Simulation summary

H(ads) on Rh(111) precovered with C5H5 at 2.5 groups/nm², A = 1.57 nm² | rev-vdW-DF2 | net Bader charge of the adsorbate -0.19 e | change in surface work function after adsorption 0.01 eV | maximum harmonic vibrational wavenumber of the adsorbate 1111 cm^-1
B atom adsorbed on the Al/Co-terminated (110) surface of CoAl | rev-vdW-DF2 | net Bader charge of the adsorbate -0.57 e | Δφ on adsorption at 0.91 nm² per adsorbate 0.04 eV | maximum harmonic vibrational wavenumber of the adsorbate 603 cm^-1
SiH2I2 adsorbed on a free monolayer of h-BN, coverage 0.74 per nm², intact | r²SCAN+rVV10 | net Bader charge of the adsorbate 0.02 e | vacuum level shift upon adsorption -0.01 eV
Hf(OEt)4 adsorbed on bare TiN(100), molecular adsorption, coverage 0.56 nm⁻² | r²SCAN+rVV10 | net Bader charge of the adsorbate -0.45 e | Φ(with adsorbate) − Φ(without adsorbate) -0.53 eV
Ir(EtCp)(chd) adsorbed on Ir(211) precovered with 1.6 (EtCp) per nm², 1.82 nm² cell, chd: 1,3-cyclohexadiene | rev-vdW-DF2 | net Bader charge of the adsorbate -0.43 e | change in surface work function after adsorption -0.35 eV | maximum harmonic vibrational wavenumber of the adsorbate 3067 cm^-1
B2H6/monolayer MoS2, freestanding, molecular adsorption, coverage 0.72 nm⁻² | r²SCAN+rVV10 | net Bader charge of the adsorbate -0.01 e | vacuum level shift upon adsorption -0.01 eV
HNMe2 adsorbed on amorphous Si2N2O with 1.7 NH2, 3.4 OH and 3.4 NH per nm², molecular adsorption, coverage 0.85 nm⁻² | r²SCAN+rVV10 (remark: one small patch, and a learned potential made the glass; the surface is metastable, as it has a lower form) | net Bader charge of the adsorbate 0.09 e | vacuum level shift upon adsorption -0.37 eV
AlH(CH3)2F adsorbate on γ-phase TiAl(110) with Al termination | rev-vdW-DF2 (remark: some starts fell apart, so it may be short-lived) | net Bader charge of the adsorbate -0.95 e | Δφ on adsorption at 1.37 nm² per adsorbate 0.20 eV | maximum harmonic vibrational wavenumber of the adsorbate 3001 cm^-1
Co(CO) adsorbed on the Co (0001) facet | rev-vdW-DF2 | net Bader charge of the adsorbate -0.35 e | Δφ on adsorption at 0.85 nm² per adsorbate -0.15 eV | maximum harmonic vibrational wavenumber of the adsorbate 1434 cm^-1
CH2C(O)CHCC(CC)CC adsorbed on Ru(10-11) | rev-vdW-DF2 | net Bader charge of the adsorbate -2.24 e | Δφ on adsorption at 1.59 nm² per adsorbate -0.31 eV | maximum harmonic vibrational wavenumber of the adsorbate 3060 cm^-1
AlMe3 adsorbed on fluorinated hexagonal La2O3(0001), with 15.0 F per nm², coverage 0.83 per nm², intact | r²SCAN+rVV10 (remark: one of several forms of this termination; the surface is metastable, as it has a lower form) | net Bader charge of the adsorbate 0.10 e | vacuum level shift upon adsorption 0.06 eV
H2O on GaN(0001) where there are three F to every four outermost Ga atoms, molecular adsorption, coverage 0.95 nm⁻² | r²SCAN+rVV10 (remark: the slab has an unscreened polarization field; a bond of the surface opens) | net Bader charge of the adsorbate 0.11 e | vacuum level shift upon adsorption -0.05 eV
SiH3(NMe2) adsorbed on Si(111), with one CH3 on each top Si atom, molecular adsorption, coverage 0.87 nm⁻² | r²SCAN+rVV10 | net Bader charge of the adsorbate 0.00 e | vacuum level shift upon adsorption -0.07 eV
CH2COH adsorbed on the Ni (111) facet | rev-vdW-DF2 | net Bader charge of the adsorbate -0.29 e | Δφ on adsorption at 0.85 nm² per adsorbate -0.36 eV | maximum harmonic vibrational wavenumber of the adsorbate 3448 cm^-1
Ti(OiPr)4 adsorbed on fluorinated β-Ga2O3(010), with 2.9 terminal F and 8.7 bridging F per nm², coverage 0.49 per nm², intact | r²SCAN+rVV10 (remark: the surface is metastable, as it has a lower form) | net Bader charge of the adsorbate 0.27 e | vacuum level shift upon adsorption -1.33 eV
atomic F adsorbed on fluorinated rutile GeO2(110), with 5.6 terminal F and 5.6 bridging F per nm², coverage of 0.93 × 10¹⁴ cm⁻² | r²SCAN+rVV10 | net Bader charge of the adsorbate -0.07 e | vacuum level shift upon adsorption 0.12 eV | absolute Hirshfeld spin moment of the adsorbate 0.92 μ_B
Hf(NEt2)4 adsorbed on α-cristobalite SiO2(101) with 2.4 OSiMe3 and 2.4 OH per nm², molecular adsorption, coverage 0.61 nm⁻² | r²SCAN+rVV10 (remark: one of several forms of this termination) | net Bader charge of the adsorbate 0.01 e | vacuum level shift upon adsorption 0.10 eV
CH3C(CH)CH2 on Al/Rh-terminated RhAl(110) | rev-vdW-DF2 | net Bader charge of the adsorbate -0.88 e | Δφ on adsorption at 1.01 nm² per adsorbate -0.66 eV | maximum harmonic vibrational wavenumber of the adsorbate 3022 cm^-1
hydroxylated monoclinic ZrO2(-111) (4.5 bridging OH per nm²) with adsorbed TiCl4, molecular adsorption, coverage 0.75 nm⁻² | r²SCAN+rVV10 (remark: a bond of the surface opens) | net Bader charge of the adsorbate -0.31 e | vacuum level shift upon adsorption 1.01 eV
Mo(CO)5 adsorbed on Mo(321) | rev-vdW-DF2 | net Bader charge of the adsorbate -3.86 e | Δφ on adsorption at 1.67 nm² per adsorbate 0.51 eV | maximum harmonic vibrational wavenumber of the adsorbate 1978 cm^-1
HCl adsorbed on AlN(10-10), with one NH2 on each top Al and one H on each top N, coverage 1.08 per nm², intact | r²SCAN+rVV10 (remark: at best metastable, as a reacted form is lower in r2SCAN+rVV10) | net Bader charge of the adsorbate -0.01 e | vacuum level shift upon adsorption -0.23 eV
SiH2Cl2 adsorbed on Ge(100)-(2×1), with one Cl on each dimer atom, coverage 0.78 per nm², intact | r²SCAN+rVV10 | net Bader charge of the adsorbate -0.01 e | vacuum level shift upon adsorption 0.25 eV
Ni(CH2CHCH2) on Ni/Si-terminated NiSi(111) | rev-vdW-DF2 | net Bader charge of the adsorbate -0.89 e | Δφ on adsorption at 1.16 nm² per adsorbate -0.48 eV | maximum harmonic vibrational wavenumber of the adsorbate 3096 cm^-1
AlMe3 adsorbed on hydroxylated α-Al2O3(0001), with 5.1 terminal OH and 5.1 bridging OH per nm², molecular adsorption, coverage 0.73 nm⁻² | r²SCAN+rVV10 | net Bader charge of the adsorbate 0.04 e | vacuum level shift upon adsorption 0.30 eV